Calculated properties

* isolated Zr adatom at the A-type step (square microfacet) of Al(111): PBEsol (remark: the same calculation in r2SCAN+rVV10 missed its lab check on barriers; the adatom is metastable, as it's lower once it enters or rearranges the surface) upper-terrace diffusion barrier (hopping) 0.153 eV, hopping activation energy along the base of the step 0.258 eV, step-descent barrier by hopping, from the upper step edge 1.341 eV, excess energy of the hop-down transition state over the terrace-hop transition state 1.188 eV, energy barrier for an adatom at the upper step edge to descend by exchange with a step-edge atom 0.184 eV, ES barrier for descent by exchange, E_saddle(step) − E_saddle(terrace) 0.031 eV
* isolated Mn atom adsorbed at the B-type ledge of Au(111) (triangular microfacet geometry): RPBE (remark: the same calculation in r2SCAN+rVV10 missed its lab check on barriers; the adatom is metastable, as it's lower once it enters or rearranges the surface) upper-terrace diffusion barrier (hopping) 0.102 eV, hopping activation energy along the base of the step 0.219 eV, energy barrier for an adatom at the upper step edge to descend by exchange with a step-edge atom 0.020 eV, ES barrier for descent by exchange, E_saddle(step) − E_saddle(terrace) -0.059 eV
* isolated Au atom adsorbed at the B-type ledge of Ir(111) (triangular microfacet geometry): PBEsol (remark: the same calculation in r2SCAN+rVV10 missed its lab check on barriers) upper-terrace diffusion barrier (hopping) 0.177 eV, hopping activation energy along the base of the step 0.547 eV, step-descent barrier by hopping, from the upper step edge 0.269 eV, excess energy of the hop-down transition state over the terrace-hop transition state -0.070 eV